Simulation summary

[r2SCAN+rVV10//rev-vdW-DF2] an adlayer of NH2 on Si-terminated ZrSi2(021) (axes c < a < b), 0.92 nm² cell (remark: not checked against measurements; the surface itself rearranges): average formation energy per adsorbate at a coverage of 8.7 nm⁻², relative to gas-phase NH3 and H2 = -0.78 eV, average formation energy per adsorbate at a coverage of 10.9 nm⁻², relative to gas-phase NH3 and H2 = -0.63 eV, average formation energy per adsorbate at a coverage of 13.1 nm⁻², relative to gas-phase NH3 and H2 = -0.54 eV, average formation energy per adsorbate at a coverage of 14.2 nm⁻², relative to gas-phase NH3 and H2 = -0.50 eV
[r2SCAN+rVV10//rev-vdW-DF2] an adlayer of (CH3)3CN on Si-terminated Mo3Si(110), 1.35 nm² cell (remark: not checked against measurements; the surface itself rearranges; a forced packing, past saturation; may be far too high, as forms that rebuild the surface were set aside): ΔEf per adsorbate at θ = 5.9 nm⁻² (ref. CH4(g), NH3(g), H2(g)) = 4.89 eV
[r2SCAN+rVV10//rev-vdW-DF2] (CH3)3CN on W(110), 1.14 nm² cell (remark: not checked against measurements; the surface itself rearranges; a forced packing, past saturation): ΔEf per adsorbate at θ = 4.4 nm⁻² (ref. CH4(g), NH3(g), H2(g)) = 1.93 eV
[RPBE//rev-vdW-DF2] layer of H adatoms on the Si-terminated HfSi(210) surface (b < c < a setting), 1.07 nm² cell (remark: not checked against measurements; lies above a mixture of thinner and denser layers in rev-vdW-DF2): mean formation energy per adsorbate at 9.4 per nm², against H2(g) = -0.01 eV
[RPBE//rev-vdW-DF2] EtCp adlayer on Co/Si-terminated CoSi(100), 1.17 nm² cell (remark: not checked against measurements): average formation energy per adsorbate at a coverage of 0.9 nm⁻², relative to gas-phase CH4 and H2 = 7.87 eV, average formation energy per adsorbate at a coverage of 1.7 nm⁻², relative to gas-phase CH4 and H2 = 7.95 eV, average formation energy per adsorbate at a coverage of 2.6 nm⁻², relative to gas-phase CH4 and H2 = 8.37 eV, average formation energy per adsorbate at a coverage of 3.4 nm⁻², relative to gas-phase CH4 and H2 = 8.58 eV, average formation energy per adsorbate at a coverage of 4.3 nm⁻², relative to gas-phase CH4 and H2 = 8.96 eV, average formation energy per adsorbate at a coverage of 5.1 nm⁻², relative to gas-phase CH4 and H2 = 9.29 eV
[optB88-vdW//rev-vdW-DF2] atomic carbon adsorbed as a layer on Ir(211), 1.09 nm² cell (remark: the surface itself rearranges; at best metastable in rev-vdW-DF2; lies above a mixture of thinner and denser layers in rev-vdW-DF2; may be far too high, as forms that rebuild the surface were set aside): average formation energy per adsorbate at a coverage of 12.8 nm⁻², relative to gas-phase CH4 and H2 = 2.06 eV
[RPBE//rev-vdW-DF2] an adlayer of HCOO on Ni(111), 0.85 nm² cell (remark: not checked against measurements): ΔEf per adsorbate at θ = 1.2 nm⁻² (ref. H2O(g), CH4(g), H2(g)) = 1.95 eV, ΔEf per adsorbate at θ = 2.4 nm⁻² (ref. H2O(g), CH4(g), H2(g)) = 1.94 eV, ΔEf per adsorbate at θ = 3.5 nm⁻² (ref. H2O(g), CH4(g), H2(g)) = 1.99 eV, ΔEf per adsorbate at θ = 4.7 nm⁻² (ref. H2O(g), CH4(g), H2(g)) = 2.01 eV, ΔEf per adsorbate at θ = 5.9 nm⁻² (ref. H2O(g), CH4(g), H2(g)) = 2.19 eV, ΔEf per adsorbate at θ = 7.1 nm⁻² (ref. H2O(g), CH4(g), H2(g)) = 2.31 eV
[RPBE//rev-vdW-DF2] surface-bound CH3O on the mixed N/Ti-terminated (100) plane of TiN, 1.07 nm² cell (remark: not checked against measurements): ΔEf per adsorbate at θ = 0.9 nm⁻² (ref. CH4(g), H2O(g), H2(g)) = 0.54 eV, ΔEf per adsorbate at θ = 1.9 nm⁻² (ref. CH4(g), H2O(g), H2(g)) = 0.53 eV, ΔEf per adsorbate at θ = 3.7 nm⁻² (ref. CH4(g), H2O(g), H2(g)) = 0.54 eV, ΔEf per adsorbate at θ = 5.6 nm⁻² (ref. CH4(g), H2O(g), H2(g)) = 0.60 eV, ΔEf per adsorbate at θ = 6.5 nm⁻² (ref. CH4(g), H2O(g), H2(g)) = 0.63 eV, ΔEf per adsorbate at θ = 8.4 nm⁻² (ref. CH4(g), H2O(g), H2(g)) = 0.77 eV
[RPBE//rev-vdW-DF2] CH3C adlayer on Si-terminated NbSi2(10-12), 1.53 nm² cell (remark: not checked against measurements; the surface itself rearranges; lies above a mixture of thinner and denser layers in rev-vdW-DF2): average formation energy per adsorbate at a coverage of 5.2 nm⁻², relative to gas-phase CH4 and H2 = 2.53 eV, average formation energy per adsorbate at a coverage of 9.1 nm⁻², relative to gas-phase CH4 and H2 = 3.01 eV
[RPBE//rev-vdW-DF2] atomic I overlayer on the Al-terminated (001) plane of theta-phase CuAl2, 1.46 nm² cell (remark: not checked against measurements; the surface itself rearranges): mean formation energy per adsorbate at 7.5 per nm², against I2(g) = -0.91 eV, mean formation energy per adsorbate at 8.2 per nm², against I2(g) = -0.83 eV
[RPBE//rev-vdW-DF2] CH on Mo(111), 1.2 nm² cell (remark: at best metastable in rev-vdW-DF2; lies above a mixture of thinner and denser layers in rev-vdW-DF2): average formation energy per adsorbate at a coverage of 6.7 nm⁻², relative to gas-phase CH4 and H2 = 0.99 eV
[r2SCAN+rVV10//rev-vdW-DF2] NH adlayer on Al-terminated RuAl(100), 1.07 nm² cell (remark: not checked against measurements): average formation energy per adsorbate at a coverage of 0.9 nm⁻², relative to gas-phase NH3 and H2 = -0.13 eV, average formation energy per adsorbate at a coverage of 3.7 nm⁻², relative to gas-phase NH3 and H2 = -0.40 eV, average formation energy per adsorbate at a coverage of 5.6 nm⁻², relative to gas-phase NH3 and H2 = -0.41 eV, average formation energy per adsorbate at a coverage of 7.4 nm⁻², relative to gas-phase NH3 and H2 = -0.38 eV, average formation energy per adsorbate at a coverage of 9.3 nm⁻², relative to gas-phase NH3 and H2 = -0.37 eV, average formation energy per adsorbate at a coverage of 11.2 nm⁻², relative to gas-phase NH3 and H2 = -0.39 eV